First-principles data

The reaction O-H* + MoCl5 → O-MoCl4* + HCl at a full inhibitor layer of HCOOH (bound by HCOOH + OH* → CHO2* + H2O; 4.5 per nm²) on amorphous Al2O3 with 7.2 OH per nm² (1.11 nm² cell) was studied in HSE06-D3(BJ)//r²SCAN+rVV10 (remark: not checked against measurements; one patch of a glass that a learned potential made; other bonds change too; the slab has a lower form), where its ΔE, separated reactants → adsorbed products equals -0.37 eV and its net reaction energy with reactants and products at infinite separation equals 0.02 eV. CH3N(ad) → CH3(ad) + N(ad) on β-Mo2N(001) (Mo/N-terminated) was studied in r²SCAN+rVV10//rev-vdW-DF2 (remark: not checked against measurements), where its surface reaction energy ΔE, each adsorbate in its own cell equals -0.44 eV. the elementary step SiF2CH3* + * → CH3* + SiF2* on Si-terminated Mo5Si3(110) was studied in r²SCAN+rVV10//rev-vdW-DF2 (remark: not checked against measurements), where its surface reaction energy ΔE, each adsorbate in its own cell equals 0.02 eV. cleavage of nitrogen from surface-bound CH2N, with CH2 and N both staying adsorbed, on NbSi2(10-12) terminated by silicon was studied in rev-vdW-DF2 (remark: not checked against measurements; the surface itself rearranges), where its surface reaction energy ΔE, each adsorbate in its own cell equals -0.47 eV. the reaction cyclo[CH(Si)CHCHCHCH]* → (Cp)* + Si* on Si-terminated C49-TiSi2(021) (axes a < c < b) was studied in RPBE//rev-vdW-DF2 (remark: not checked against measurements), where its surface reaction energy ΔE, each adsorbate in its own cell equals 0.39 eV. MoF2(ads) → MoF(ads) + F(ads) on Mo(110) at an O precoverage of 6.2 nm⁻² (surface cell area 1.12 nm²) was studied in r²SCAN+rVV10//rev-vdW-DF2 (remark: this method puts whole depositions too far uphill; the layer rearranges into a higher form than its reference, and a lower one may exist), where its surface reaction energy ΔE, each adsorbate in its own cell equals -0.02 eV. Within optB88-vdW//rev-vdW-DF2, the dissociation of adsorbed CH3NHCH2CH2 into adsorbed CH3NHCH2CH and H on the Ni/Si-terminated NiSi(111) surface (remark: not checked against measurements) is found to have a surface reaction energy ΔE, each adsorbate in its own cell of -0.20 eV. Within RPBE//rev-vdW-DF2, the reaction Ru(C2H5)Cp(CO)2* + O* → Ru(CH3CH)Cp(CO)2* + OH* on Ru(10-11) (remark: this method puts whole depositions too far uphill) is found to have a surface reaction energy ΔE, each adsorbate in its own cell of -0.54 eV. the reaction SiH2N(C(CH3)(NCH3))(CH3)* → Me-amd* + SiH2* on Sc/Si-terminated ScSi(010) (axes c < a < b) (Me-amd: N,N'-dimethylacetamidinate) was studied in rev-vdW-DF2 (remark: not checked against measurements; the program warned about an electronic state), where its surface reaction energy ΔE, each adsorbate in its own cell equals -0.89 eV. Within optB88-vdW//r²SCAN+rVV10, the reaction Mo(CO)6 → Mo(CO)5* + CO on Si(100)-(2×1) with two Cl per dimer, one on each dimer atom (1.18 nm² supercell) (remark: not checked against measurements) is found to have a ΔE, separated reactants → adsorbed products of 0.63 eV, a net reaction energy with reactants and products at infinite separation of 0.83 eV and an energy required to desorb the gaseous product of 0.19 eV. Within RPBE//rev-vdW-DF2, Mo(PF3)6(ads) → Mo(PF3)5(ads) + PF3(ads) on Si-terminated t-MoSi2(112) (remark: this method puts whole depositions too far uphill) is found to have a surface reaction energy ΔE, each adsorbate in its own cell of 0.88 eV. Within r²SCAN+rVV10//rev-vdW-DF2, the reaction Ni(CH3CH(CH3)NCHCNCH(CH3)CH3)(iPr-dad)* → Ni(iPr-dad)* + CH3CH(CH3)NCHCNCH(CH3)CH3* on Si-terminated NiSi2(111) (iPr-dad: 1,4-diisopropyl-1,4-diazabutadiene) (remark: this method puts whole depositions too far uphill) is found to have a surface reaction energy ΔE, each adsorbate in its own cell of -0.71 eV. Within r²SCAN+rVV10, the reaction Sn (adatom) + Si (top layer) → Sn (top layer) + Si (adatom) (an adatom's exchange into the top layer) on clean Si(001)-2×1, strained by −1.5% in its plane (2.29 nm² cell) (remark: not checked against measurements; a bare dimer is flat rather than buckled in some state) is found to have a reaction energy ΔE of 0.22 eV. F–H bond cleavage in adsorbed HF on Co(0001), leaving F* and H* was studied in RPBE//rev-vdW-DF2 (remark: not checked against measurements), where its surface reaction energy ΔE, each adsorbate in its own cell equals -0.53 eV. Within RPBE//rev-vdW-DF2, splitting of CHCCHCHC* into co-products CHCCH* and CHC* on the (111) face of copper (remark: not checked against measurements) is found to have a surface reaction energy ΔE, each adsorbate in its own cell of 1.22 eV. Within ωB97M-V//r²SCAN+rVV10, the reaction N-H* + Si2Cl6 → N-Si(SiCl3)Cl2* + HCl (first ligand exchange; SiCl3 = trichlorosilyl) on β-phase Si3N4(0001) with surface group densities of 6.0 nm⁻² (NH2) and 6.0 nm⁻² (NH) (1.50 nm² surface cell) (remark: not checked against measurements; other bonds change too) is found to have a net reaction energy including product desorption, from separated reactants to separated products of -0.42 eV, an energy change from separated reactants to products still adsorbed on the surface of -1.20 eV and an energy of desorption of the gaseous product of 0.79 eV. The reaction I* + H* → HI(g) (recombinative desorption) at facing atoms of two dimer rows (Si-I and Ge-H) on H/Si(001)-(2×1), H-covered everywhere but the reaction site (2.36 nm² surface cell) was studied in HSE06-D3(BJ)//r²SCAN+rVV10 (remark: not checked against measurements; a state with two lone dangling bonds may have a lower, spin-polarized form), where its ΔE to the non-interacting products (reaction energy) equals 3.14 eV. the reaction of adsorbed cyclo[CCH2CH2CHCH(O)CH2CH2CH] with adsorbed O to adsorbed cyclo[CCCH2CH2CH(O)CHCH2CH2] and OH on Ir(211) was studied in RPBE//rev-vdW-DF2 (remark: not checked against measurements), where its surface reaction energy ΔE, each adsorbate in its own cell equals -0.14 eV. Within r²SCAN+rVV10//rev-vdW-DF2, the elementary step Ta(CH3)Cl* + * → TaCl* + CH3* on Al-terminated Al3Ta(110) (remark: this method puts whole depositions too far uphill) is found to have a surface reaction energy ΔE, each adsorbate in its own cell of 0.38 eV. The reaction HCOOH → O2CH* + H* (by O-H scission) on clean W(110) (1.13 nm² supercell) was studied in rev-vdW-DF2//r²SCAN+rVV10 (remark: not checked against measurements), where its ΔE, separated reactants → adsorbed products equals -2.71 eV. Within rev-vdW-DF2 on r²SCAN+rVV10 geometries, the reaction Si-O + H2S → Si-SH + H-O of one molecule with one Si-O bond in non-crystalline SiO2 (lowest of all such bonds tested) (remark: the same calculation in r2SCAN+rVV10 missed its lab check on reaction energies; a learned potential made the glass) is found to have a net reaction energy E_rxn (reference: molecule in vacuum and empty glass matrix, negative values favorable) of 0.01 eV. Within rev-vdW-DF2, the reaction CH2C(CH)OH* → CHC(CH)OH* + H* on Ni(111) (remark: not checked against measurements) is found to have a surface reaction energy ΔE, each adsorbate in its own cell of -0.16 eV. Within PBE0-D3(BJ) on r²SCAN+rVV10 geometries, the reaction As-Se + H2O → As-OH + H-Se of one molecule with one As-Se bond in non-crystalline As2Se3 (at one 2.4 Å bond picked as typical, with the attacked As bonded to 3 Se, and the leaving Se to 1 Se and 1 As at an angle of 97° to the bond) (remark: the same calculation in r2SCAN+rVV10 missed its lab check on reaction energies; a learned potential made the glass) is found to have a net reaction energy E_rxn (reference: molecule in vacuum and empty glass matrix, negative values favorable) of 0.60 eV. Within optB88-vdW//rev-vdW-DF2, Rh(CH2CHCH2)(ads) → Rh(CH2CHCH)(ads) + H(ads) on Si-terminated RhSi(011) (MnP type, axes b < a < c) (remark: this method puts whole depositions too far uphill) is found to have a surface reaction energy ΔE, each adsorbate in its own cell of 0.60 eV.